Compound; Symmetry; System; Theory; Remark; Result
Sn2PbSi; Pmm2; In substituting for Pb, 12.5% In; PBE+D3(BJ); -; density of states N(E) averaged over approximately EF ± 0.4 eV 0.149 states/eV per atom
NiAl3; No. 166; cadmium-on-aluminum substitution (Cd_{Al}) (3-fold site), Cd doping level: 8.33%; GGA-PBE; -; density of states N(E) averaged over approximately EF ± 0.4 eV 0.368 states/eV per atom
GaAl6; No. 12; -; GGA-PBE; -; density of states N(E) averaged over approximately EF ± 0.4 eV 0.389 states/eV per atom
HfZr2TaS8; -; neutral zirconium monovacancy (V_{Zr}) (site 1 of 2) in a sheet, periodic cell with 24 atoms; r²SCAN; doubtful; density of states N(E) averaged over approximately EF ± 0.4 eV 0.372 states/eV per atom
NbMoGe2Si2; No. 6; indium-on-germanium substitution (In_{Ge}) (next to 1 Ge, 4 Mo, 1 Nb and 4 Si), In doping level: 25%; GGA-PBE; -; density of states N(E) averaged over approximately EF ± 0.4 eV 0.501 states/eV per atom
BaPd2PAs; No. 123; sulfur-on-phosphorus substitution (S_{P}), S doping level: 25%; GGA-PBE; doubtful; density of states N(E) averaged over approximately EF ± 0.4 eV 0.408 states/eV per atom
ThCu2H2; No. 191; -; r²SCAN+SOC; -; density of states N(E) averaged over approximately EF ± 0.4 eV 0.431 states/eV per atom
MoAl5; No. 167; -; GGA-PBE; -; density of states N(E) averaged over approximately EF ± 0.4 eV 0.255 states/eV per atom
C40 NbSi2; No. 180; vanadium-on-niobium substitution, V doping level: 11.1%; rev-vdW-DF2; -; density of states N(E) averaged over approximately EF ± 0.4 eV 0.342 states/eV per atom
YRu2Si2; No. 139; calcium-on-yttrium substitution (Ca_{Y}), site fraction 1/5; r²SCAN; -; density of states N(E) averaged over approximately EF ± 0.4 eV 0.444 states/eV per atom
Ta2Si; Ibam; Nb substituting for Ta, under -1% of biaxial strain in the (100) plane, 25% Nb; MS2; -; density of states N(E) averaged over approximately EF ± 0.4 eV 0.587 states/eV per atom
Ta3Nb; Fm-3m; -; GGA-PBEsol; -; "density of states N(E) averaged over approximately EF ± 0.4 eV 1.294 states/eV per atom; Γ-point frequency of the computational cell's topmost phonon branch 191.1 cm-1; alloy formation energy referenced to the Im-3m phases of niobium and tantalum -0.777 meV atom⁻¹"